First-principles data

* clean bixbyite Y2O3(111) surface, etch step CH3Cl(g) → CH3 (on 1 O) + Cl (on 3 Y) (CH3Cl breaking its C-Cl bond), 1.94 nm² cell: r2SCAN+rVV10 (remark: charges from the smooth valence density) net Bader charge on the atoms originating from the gas at the transition state -0.21 e, net charge of the gas-derived atoms from Bader analysis of the adsorbed product state -0.29 e